Compound, Case, Theory, Remark, Dissociation energy at 0 K [eV]
gas-phase dissociation GaCpMe2⁻ (rearranged) → GaMe2 + Cp⁻, -, ωB97M-V//ωB97X-D3(BJ), not checked against measurements, 1.25
gas-phase dissociation W(tBu)Cl5⁺ (rearranged) → WCl5⁺ + tBu, -, ωB97M-V//ωB97X-D3(BJ), not checked against measurements, 2.69
gas-phase dissociation Ru(MeCp)⁺ → Ru⁺ + MeCp, -, ωB97M-V//ωB97X-D3(BJ), "not checked against measurements; unsure, as CCSD(T) disagrees; an atom's spin-orbit lowering may be too small", 4.58
the gas-phase dissociation SnMe(OH)3⁻ → SnMe(OH)2 + OH⁻, -, ωB97M-V//ωB97X-D3(BJ), not checked against measurements, 2.65
the gas-phase dissociation TaCl4(OEt)⁻ → TaCl3(OEt) + Cl⁻, -, ωB97M-V//ωB97X-D3(BJ), not checked against measurements, 2.49
reaction B(NH2)3⁺(g) → B(NH2)2⁺(g) + NH2(g), -, ωB97M-V//ωB97X-D3(BJ), not checked against measurements, 2.09
unimolecular decomposition of the free InFI cation to F + InI⁺, -, ωB97M-V//ωB97X-D3(BJ), not checked against measurements, 3.62
gas-phase dissociation Zr(MeCp)2Me⁺ → Zr(MeCp)2 + CH3⁺, -, ωB97M-V//ωB97X-D3(BJ), not checked against measurements, 7.19
gas-phase dissociation GaMe(SMe)⁺ → GaMe⁺ + SMe, -, ωB97M-V//ωB97X-D3(BJ), not checked against measurements, 3.19
bond cleavage in isolated MnI(CO)2⁻ giving MnI(CO)⁻ + CO, -, ωB97M-V//ωB97X-D3(BJ), not checked against measurements; spin-contaminated, 1.10
gas-phase dissociation MoCl4(NMe2)⁺ → MoCl4⁺ + NMe2, -, ωB97M-V//ωB97X-D3(BJ), not checked against measurements, 2.08
reaction BHF⁺(g) → BF(g) + H⁺(g), -, ωB97M-V//ωB97X-D3(BJ), not checked against measurements, 7.57
gas-phase dissociation 1-C6H12⁺ → CH2CHCH2CH2 + C2H5⁺, parent molecule: 1-hexene, ωB97M-V//ωB97X-D3(BJ), not checked against measurements, 2.56
gas-phase dissociation (SiMe2OMe)2O⁺ (rearranged) → (CH3)2SiOSi(CH3)2OCH3 + OCH3⁺ (rearranged), "parent molecule: 1,3-dimethoxytetramethyldisiloxane", ωB97M-V//ωB97X-D3(BJ), not checked against measurements, 3.91
the gas-phase dissociation Ge(iPr)Cl3⁺ → GeCl3⁺ + iPr, -, ωB97M-V//ωB97X-D3(BJ), not checked against measurements, 1.90
the gas-phase dissociation NMe2Pr⁺ → CH3NCH2CH2CH3⁺ (rearranged) + CH3, "parent molecule: N,N-dimethylpropylamine", ωB97M-V//ωB97X-D3(BJ), not checked against measurements, 0.80
gas-phase dissociation SnMe2(CF3)⁻ → SnMe(CF3) + CH3⁻, -, ωB97M-V//ωB97X-D3(BJ), not checked against measurements, 3.91
the gas-phase dissociation Si(SiH3)3⁺ → Si(SiH3)2 + SiH3⁺, -, ωB97M-V//ωB97X-D3(BJ), not checked against measurements, 3.39
the gas-phase dissociation MoCl3Br⁻ → MoCl2Br⁻ + Cl, -, ωB97M-V//ωB97X-D3(BJ), not checked against measurements, 3.66
bond cleavage in isolated PtBr(CO)2⁻ giving PtBr(CO)⁻ + CO, -, ωB97M-V//ωB97X-D3(BJ), not checked against measurements, 0.57
gas-phase dissociation MoCp(NO)⁺ → MoCp⁺ + NO, -, ωB97M-V//ωB97X-D3(BJ), not checked against measurements; spin-contaminated, 2.45
the gas-phase dissociation MoO2(acac)⁺ → MoO2⁺ + acac, acac: acetylacetonato, ωB97M-V//ωB97X-D3(BJ), not checked against measurements, 6.59
gas-phase dissociation Si(vinyl)Cl⁺ → SiCl⁺ + C2H3, -, ωB97M-V//ωB97X-D3(BJ), not checked against measurements, 2.23
gas-phase reaction SeCl2⁻ → SeCl⁻ + Cl, -, ωB97M-V//ωB97X-D3(BJ), not checked against measurements, 2.46
gas-phase reaction RuClBr⁻ → RuCl⁻ + Br, -, ωB97M-V//ωB97X-D3(BJ), not checked against measurements, 4.76
reaction CrO2(NH2)2⁺(g) → CrO(NH2)2(g) + O⁺(g), -, ωB97M-V//ωB97X-D3(BJ), "not checked against measurements; unsure, as CCSD(T) disagrees; the double hybrid and the other functionals disagree; spin-contaminated", 8.84
the gas-phase dissociation RuBr2⁺ → RuBr⁺ + Br, -, ωB97M-V//ωB97X-D3(BJ), not checked against measurements; a ground state's spin is unsure, 1.91
SiH2I⁻(g) → SiH2(g) + I⁻(g), -, ωB97M-V//ωB97X-D3(BJ), not checked against measurements, 1.43
gas-phase dissociation Al(acac)⁻ → Al⁻ + acac, acac: acetylacetonato, ωB97M-V//ωB97X-D3(BJ), not checked against measurements, 5.48
AlCl(PH3)⁻(g) → Al(PH3)(g) + Cl⁻(g), -, ωB97M-V//ωB97X-D3(BJ), not checked against measurements, 1.59
gas-phase dissociation CuMe2⁻ → CuMe⁻ + CH3, -, ωB97M-V//ωB97X-D3(BJ), not checked against measurements; the double hybrid and the other functionals disagree, 3.17
gas-phase dissociation GaMe2(hfac)⁻ → GaMe(hfac) + CH3⁻, hfac: hexafluoroacetylacetonato, ωB97M-V//ωB97X-D3(BJ), not checked against measurements, 4.89